DFT results

Within MACE-MPA-0 (machine-learned potential), Pd3PtSi8 (space group C2/m) is found to have a transverse speed of sound in a polycrystal of 2.762 km/s and an elastic Debye temperature of 366.0 K.